First-principles data

TlTaCl₆ in F4̄3m by PBE → energy of formation -1.35 eV per atom
Sr₂TaVO₆ in C2 by r2SCAN+U → energy of formation -3.23 eV per atom
LiSrAs in P4/nmm by r²SCAN → energy of formation -1.20 eV per atom
K₂Pb₂S₃ in I2₁3 by r2SCAN+rVV10 → energy of formation -0.95 eV per atom
Pb₂CdWO₆ in C2 by r²SCAN → energy of formation -1.73 eV per atom
Ba₂AuO₂Cl in R3̄m by r2SCAN+rVV10 → energy of formation -2.32 eV per atom
Sr8Ni8O23 in P1 by r2SCAN+U → energy of formation -1.88 eV per atom
Ta₃Ni₇Ga₂ in P3̄m1, non-spin-polarized by r²SCAN → energy of formation -0.31 eV per atom
CaZn in Cmcm by r²SCAN → energy of formation -0.25 eV per atom
MoAlB₄ in P6/mmm by r²SCAN → energy of formation -0.17 eV per atom
Nb₅W₂Re₂Sn in R3̄m by r²SCAN → energy of formation -0.16 eV per atom
SrV2O6 in C2/m by r²SCAN → energy of formation -2.80 eV per atom
LiAlH₄ (lithium alanate) in I4̄ by r²SCAN → energy of formation -0.18 eV per atom [experiment: LiAlH4 (P21/c): formation enthalpy -116.3 kJ/mol (298.15 K)]
PmPaO₄ in I4₁/amd by r²SCAN → energy of formation -3.98 eV per atom
FeGaS₃ in Cm by r2SCAN+rVV10 → energy of formation -0.62 eV per atom
TlGaSe2 in R-3m, no spin by PBE → energy of formation -0.42 eV per atom